DFT results

SiHMe2(NHiPr), 150 °C | B3LYP-D3(BJ) energies with OrbMol vibrations in transition-state theory and a hole-coating simulation | log10 of the slower surface's coated share -8.78